| Compound | Space group | experimental value | Functional | Calculated band-gap energy [eV] |
|---|---|---|---|---|
| C<sub>12</sub>H<sub>16</sub>ClN | P2<sub>1</sub> | - | hybrid DFT (HSE06) | 5.5 |
| TlCaLaCl<sub>6</sub> | P-31c | - | hybrid DFT (HSE06) | 5.3 |
| Ga<sub>4</sub>SnSe<sub>7</sub> | Pc | band gap 2.55 eV (monoclinic, single crystal) | hybrid DFT (HSE06) | 2.6 |
| KY2AgS4 | Cmcm | - | hybrid DFT (HSE06) | 2.2 |
| YPtP | P63/mmc | - | hybrid DFT (HSE06) | 0.0 |
| SrIn<sub>4</sub>S<sub>7</sub> | Pmmn | - | hybrid DFT (HSE06) | 2.5 |
| Sr<sub>2</sub>Ca<sub>2</sub>P<sub>2</sub>O | I4/mmm | - | hybrid DFT (HSE06) | 1.9 |
| NaLi<sub>3</sub>V<sub>4</sub>O<sub>12</sub> | C2 | - | hybrid DFT (HSE06) | 4.7 |
| Rb6UMo4O18 | C2/c | - | DFT (r2SCAN) | 2.8 |
| KYbSiS<sub>4</sub> | P2<sub>1</sub> | KYbSiS4 (monoclinic): band gap 2.34 eV (single crystal) | hybrid DFT (HSE06) | 2.0 |
| C<sub>18</sub>H<sub>18</sub>N<sub>4</sub>NiO<sub>6</sub> | P-1 | - | hybrid DFT (HSE06) | 3.4 |
| wurtzite MgSe | P6<sub>3</sub>mc | MgSe (zinc blende, F-43m): band gap 4.05 eV (300 K) | GW (G0W0 from r2SCAN) | 4.6 |
| LiMnCrF<sub>6</sub> | P-31c | - | hybrid DFT (HSE06) | 5.0 |
| Lu<sub>2</sub>Ta<sub>2</sub>O<sub>7</sub> | Fd-3m | - | hybrid DFT (HSE06) | 0.0 |
| CaLaAuSe3 | Cmcm | - | hybrid DFT (HSE06) | 1.9 |
| Li<sub>3</sub>GaF<sub>6</sub> | Pna2<sub>1</sub> | - | hybrid DFT (HSE06) | 9.3 |
| CaMgMnCl6 | P42nm | - | hybrid DFT (HSE06) | 5.7 |
| ZnNpBr<sub>6</sub> | P-31m | - | hybrid DFT (HSE06) | 2.8 |
| CuCrIrO<sub>6</sub> | P-31c | - | hybrid DFT (HSE06) | 0.8 |
| Na5USe5 | C2/m | - | hybrid DFT (HSE06) | 2.0 |
| Ba<sub>3</sub>BiO<sub>3</sub>Cl<sub>3</sub> | Pnma | - | hybrid DFT (HSE06) | 5.1 |
| Sc<sub>4</sub>CuAu<sub>2</sub>Zn | R-3m | - | DFT (r2SCAN) | 0.0 |
| CsAcPo<sub>2</sub> | R-3m | - | hybrid DFT (HSE06) | 2.2 |
| Ba<sub>2</sub>Au<sub>4</sub>SnBi<sub>3</sub> | P-4m2 | - | r2SCAN+rVV10 | 0.0 |